With r²SCAN + SOC, we obtain for holes in Mg3CdS4 (P-43m) a S (300 K, doping 1e+18 cm⁻³) of 679 μV/K, a S (300 K, doping 1e+19 cm⁻³) of 482 μV/K, a S (300 K, doping 1e+20 cm⁻³) of 289 μV/K and a S (300 K, doping 1e+21 cm⁻³) of 124 μV/K.
With DFT (r2SCAN), we obtain for FeAl$_2$B$_2$ (P4/mbm, #127) a wavenumber shift per unit pressure of the highest-lying mode of 4.0 cm-1/GPa, a −∂ln ν/∂ln V for the topmost phonon mode of 0.91, a minimum Grüneisen coefficient of vibrational modes with wavenumbers of at least 50 cm-1 of 0.91 and a B$_0$ of 194 GPa.